Simulation summary

Crystal	System	Functional	Remark	Result
gaseous CF2=CH	name: 2,2-difluorovinyl radical	CCSD(T)//ωB97X-D3(BJ)	-	adiabatic electron affinity Eea 1.93 eV
gaseous ZrF3(AsH3)	name: (arsine)trifluorozirconium	ωB97M-V//ωB97X-D3(BJ)	not checked against measurements	adiabatic electron affinity Eea 0.70 eV
gaseous CoBr	name: cobalt monobromide	ωB97M-V//ωB97X-D3(BJ)	not checked against measurements; a ground state's spin is unsure	adiabatic electron affinity Eea 1.37 eV; anion VDE 1.52 eV
gaseous Ru(CO)2(py)	name: dicarbonyl(pyridine)ruthenium	ωB97M-V//ωB97X-D3(BJ)	not checked against measurements	adiabatic electron affinity Eea 0.96 eV
gaseous GeH2MeCl	name: chloro(methyl)germane	B2GP-PLYP-D3(BJ)//ωB97X-D3(BJ)	not checked against measurements; the ion is at best metastable; a dipole-bound anion wouldn't show in this basis	adiabatic electron affinity Eea -0.11 eV
gaseous NH2OH	name: hydroxylamine	B2GP-PLYP-D3(BJ)//ωB97X-D3(BJ)	not checked against measurements; the ion is at best metastable	adiabatic EA (anion relaxes to weakly associated fragments) -0.01 eV; vertical detachment energy of the anion (weakly bound fragments) 2.71 eV
gaseous CoCl(OH2)	name: aquachlorocobalt	ωB97M-V//ωB97X-D3(BJ)	not checked against measurements; a ground state's spin is unsure	adiabatic EA (anion relaxes to weakly associated fragments) 0.66 eV
gaseous BHFCl	name: chlorofluoroborane	ωB97M-V//ωB97X-D3(BJ)	not checked against measurements; the ion is at best metastable	adiabatic electron affinity Eea -0.33 eV; anion VDE 0.81 eV
gaseous SeCl2	name: selenium dichloride	PBE0-D3(BJ)//ωB97X-D3(BJ)	this method's mean absolute error is over its lab check's limit	adiabatic electron affinity Eea 2.47 eV
gaseous Al(OAc)3	name: tris(acetato)aluminium	ωB97M-V//ωB97X-D3(BJ)	not checked against measurements; the ion is at best metastable	adiabatic electron affinity (AEA) for forming the rearranged anion -0.59 eV; anion VDE (rearranged anion structure) 2.15 eV
gaseous P(iPr)	name: isopropylphosphorus	ωB97M-V//ωB97X-D3(BJ)	not checked against measurements	adiabatic electron affinity Eea 0.82 eV
gaseous VI	name: vanadium monoiodide	ωB97M-V//ωB97X-D3(BJ)	not checked against measurements; a ground state's spin is unsure	adiabatic electron affinity Eea 1.28 eV
gaseous InF2(py)	name: difluoro(pyridine)indium	ωB97M-V//ωB97X-D3(BJ)	not checked against measurements	adiabatic EA (anion relaxes to weakly associated fragments) 2.54 eV
gaseous Ni(CO)2(PH3)	name: dicarbonyl(phosphine)nickel	B2GP-PLYP-D3(BJ)//ωB97X-D3(BJ)	not checked against measurements; spin-contaminated	adiabatic electron affinity Eea 0.33 eV; anion VDE 0.43 eV
gaseous Al(CH2Ph)Cl2	name: (benzyl)dichloroaluminium	PBE0-D3(BJ)//ωB97X-D3(BJ)	not checked against measurements	adiabatic electron affinity Eea 1.15 eV; anion VDE 2.25 eV
gaseous MnBr(CO)5	name: bromopentacarbonylmanganese	ωB97M-V//ωB97X-D3(BJ)	not checked against measurements	adiabatic electron affinity Eea 1.30 eV; anion VDE 2.16 eV
gaseous BBr2(py)	name: dibromo(pyridine)boron	ωB97M-V//ωB97X-D3(BJ)	not checked against measurements	adiabatic electron affinity Eea 0.95 eV
gaseous AlH3(OH2)	name: aquatrihydridoaluminium	CCSD(T)//ωB97X-D3(BJ)	not checked against measurements; the ion is at best metastable; a dipole-bound anion wouldn't show in this basis	adiabatic EA (anion relaxes to weakly associated fragments) 0.00 eV
gaseous PdCl(PMe3)	name: chloro(trimethylphosphine)palladium	ωB97M-V//ωB97X-D3(BJ)	not checked against measurements	adiabatic electron affinity Eea 2.15 eV
gaseous BMe3(OH2)	name: aquatrimethylboron	ωB97M-V//ωB97X-D3(BJ)	not checked against measurements; the ion is at best metastable; a dipole-bound anion wouldn't show in this basis	adiabatic EA (anion relaxes to weakly associated fragments) -0.65 eV
gaseous MoF	name: molybdenum monofluoride	PBE0-D3(BJ)//ωB97X-D3(BJ)	not checked against measurements; a ground state's spin is unsure	adiabatic electron affinity Eea 0.65 eV; anion VDE 0.67 eV
gaseous Si5H12	name: neopentasilane	r2SCAN-D4//ωB97X-D3(BJ)	not checked against measurements	adiabatic electron affinity Eea 0.38 eV; anion VDE 1.54 eV
gaseous Ga	name: gallium atom	ωB97M-V//ωB97X-D3(BJ)	not checked against measurements; an atom's spin-orbit lowering may be too small	adiabatic electron affinity Eea 0.18 eV
gaseous B2H6	name: diborane	ωB97M-V//ωB97X-D3(BJ)	not checked against measurements; the ion is at best metastable	adiabatic electron affinity (AEA) for forming the rearranged anion -0.23 eV; anion VDE (rearranged anion structure) 2.74 eV
gaseous SiF2(acac)	name: (acetylacetonato)difluorosilicon	ωB97M-V//ωB97X-D3(BJ)	not checked against measurements	adiabatic electron affinity Eea 0.41 eV
gaseous Ta(OMe)5	name: pentamethoxotantalum	B2GP-PLYP-D3(BJ)//ωB97X-D3(BJ)	not checked against measurements; the ion is at best metastable	adiabatic electron affinity Eea -0.42 eV; anion VDE 0.36 eV
gaseous N2O	name: nitrous oxide	ωB97M-V//ωB97X-D3(BJ)	the ion is at best metastable	adiabatic electron affinity Eea -0.06 eV
gaseous CoH(CO)4	name: tetracarbonylhydridocobalt	B2GP-PLYP-D3(BJ)//ωB97X-D3(BJ)	not checked against measurements; the double hybrid and the other functionals disagree; spin-contaminated	adiabatic electron affinity (AEA) for forming the rearranged anion -1.15 eV
gaseous WI5	name: tungsten pentaiodide	ωB97M-V//ωB97X-D3(BJ)	not checked against measurements	adiabatic electron affinity Eea 3.98 eV
gaseous Ti(NH2)2(NMe2)	name: diamido(dimethylamido)titanium	PBE0-D3(BJ)//ωB97X-D3(BJ)	not checked against measurements; a ground state's spin is unsure; the ion is at best metastable	adiabatic electron affinity Eea -0.17 eV; anion VDE 0.19 eV
gaseous SnHEt3	name: triethylhydridotin	PBE0-D3(BJ)//ωB97X-D3(BJ)	not checked against measurements; the ion is at best metastable	adiabatic electron affinity Eea -0.63 eV; anion VDE 0.73 eV
gaseous SiCl2(Me-amd)	name: dichloro(N,N'-dimethylacetamidinato)silicon	ωB97M-V//ωB97X-D3(BJ)	not checked against measurements	adiabatic electron affinity (AEA) for forming the rearranged anion 2.26 eV